Computed values

Compound; System; Theory; Remark; Charge state at the electrode's Fermi level [e]; Number of Bader electrons that the electrode gains from the defect; Bader charge of the Al atom [e]; Length of the Al atom's shortest bond, to O [Å]
Al replacing Hf in the TiN(001)/m-HfO₂(010)/TiN(001) MIM stack; monoclinic HfO₂ region, 10.7 Å away from the last atomic plane of the electrode at interface 1, bonded to 7×O, 9.4×10¹³ cm⁻²; r²SCAN; one site in one model; -1; -0.45; 2.60; 1.84